Calculated properties

compound, space group, system, theory, remark, result
lanthanum vanadate, P4/nbm, at 1.5 GPa, PBEsol, -, relative enthalpy ΔH vs. the I41/amd polymorph 55.55 meV per atom
Pd2In, R3m, -, r2SCAN, -, mean atomic volume 17.2 Å3/atom
Nb2Ta3, C2/m, on the lattice of Nb2Mo3, r2SCAN, without LO-TO splitting, ω_max(Γ) 211 1/cm
LaPd2Ga, R-3m, -, PET-OMat-S (machine-learned potential), -, elastic constant C44 20.76 GPa; Poisson's ratio νH in the Hill approximation 0.350; longitudinal acoustic velocity (polycrystalline average) 3.783 km s⁻¹; transverse elastic wave velocity in the polycrystal 1.819 km s⁻¹; Debye temperature ΘD from the average sound velocity 220.7 K